Simulation summary

- bare (111)-oriented aluminum surface, Cl atom (bonded to Al of the surface; Cl-surface Al 2.09 Å) of the adsorbed product of the step MoO2Cl* → MoO2* + Cl* (earlier: MoO2Cl2 dissociates at its bond to Cl), coverage 0.91 per nm²: PBEsol ΔSCF on r2SCAN+rVV10 geometries (remark: its lab check passed, but had no case like this; the product may have lower forms) Cl 2p3/2 core-electron binding energy (CEBE) from E_F on a scale anchored to one measured line 199.25 eV
- amorphous InGaZnO4 with 6.9 OH groups/nm², Cl atom (bonded to Ti; accepting an H bond from O; one of 3 alike) of intact adsorbed TiCl4, coverage 0.86 per nm²: PBEsol ΔSCF on r2SCAN+rVV10 geometries (remark: its lab check passed, but had no case like this; one small patch, and a learned potential made the glass; the surface is metastable, as it has a lower form; a bond of the surface opens) binding energy E_b of the chlorine 2p3/2 level with respect to the vacuum level of the surface without adsorbates (calibrated to one measured line) 203.48 eV